DFT-LDA run on Pd8AuSn6 in R-3, neutral Pd vacancy (8-fold site), 30-atom cell, from the pure elements (remark: doubtful: it includes the strain energy of another functional's geometry) finished: formation energy = 1.25 eV
DFT (r2SCAN) run on NbWIrO9 in P3, neutral niobium interstitial (Nb(i)), 36-atom host supercell, chemical potentials taken from the elemental phases (remark: doubtful) finished: formation energy = -9.23 eV
hybrid DFT (HSE06) run on BaMnAl3 in Pm-3m, neutral missing aluminum atom (v(Al)), 40-atom host supercell, chemical potentials taken from the elemental phases (remark: doubtful: it includes the strain energy of another functional's geometry) finished: formation energy = -0.95 eV
DFT-LDA run on TiPtS2Se2 in Pm, neutral lithium interstitial (Li(i)), 24-atom host supercell, chemical potentials taken from the elemental phases (remark: doubtful: it includes the strain energy of another functional's geometry) finished: formation energy = -1.72 eV
vdW-DF3-opt1 run on Hf2TaS5Te in P3m1, neutral missing sulfur atom (v(S)) (site 4 of 5), 36-atom host supercell, chemical potentials taken from the elemental phases (remark: doubtful: it includes the strain energy of another functional's geometry) finished: formation energy = 4.35 eV
DFT-LDA run on InGeGaTe3 in P3m1, neutral missing tellurium atom (v(Te)) (next to 3 Ga and 3 In), 24-atom host supercell, chemical potentials taken from the elemental phases (remark: doubtful: it includes the strain energy of another functional's geometry) finished: formation energy = 1.60 eV
DFT (PBEsol) run on HfAg3 in P4/nmm, neutral hydrogen interstitial (H(i)), Hf-rich limit, 32-atom supercell finished: formation energy = -0.47 eV
DFT (PBEsol) run on VNi6In in P4/mmm, neutral nitrogen interstitial (N(i)), 32-atom host supercell, chemical potentials taken from the elemental phases finished: formation energy = 0.19 eV
PET-OMat-S (machine-learned potential) run on Hf3Fe2In in P4/mmm, neutral Hf interstitial, 24-atom cell, from the pure elements finished: formation energy = 6.22 eV
hybrid DFT (HSE06) run on YGaAl6N8 in P-42m, neutral missing aluminum atom (v(Al)) (site 1 of 3), 32-atom host supercell, chemical potentials taken from the elemental phases (remark: doubtful: it includes the strain energy of another functional's geometry) finished: formation energy = 7.79 eV
DFT (r2SCAN) run on ordered Ta0.5Nb0.5C in P-1, neutral missing tantalum atom (v(Ta)) (site 2 of 2), 32-atom host supercell, chemical potentials taken from the elemental phases finished: formation energy = 4.48 eV
hybrid DFT (HSE06) run on MgZr3N in Pmmm, neutral missing nitrogen atom (v(N)), 30-atom host supercell, chemical potentials taken from the elemental phases (remark: doubtful: it includes the strain energy of another functional's geometry) finished: formation energy = 4.35 eV
DFT (r2SCAN) run on Ta2NbWC2 in P3m1, neutral W interstitial, 24-atom cell, from the pure elements (remark: doubtful) finished: formation energy = 8.67 eV
DFT (PBEsol) run on Ge3Si8C in Cm, neutral Ge vacancy (next to 1 C), 36-atom cell, from the pure elements finished: formation energy = 0.95 eV
PET-OMat-S (machine-learned potential) run on Ca3Ag2Zn7 in C2/m, neutral missing calcium atom (v(Ca)) (20-fold site), 36-atom host supercell, chemical potentials taken from the elemental phases finished: formation energy = 2.21 eV
rMS-RPBEl run on TaMo3Se4Te4 in P1, neutral tellurium interstitial (Te(i)), 24-atom host supercell, chemical potentials taken from the elemental phases (remark: doubtful: it includes the strain energy of another functional's geometry) finished: formation energy = 2.55 eV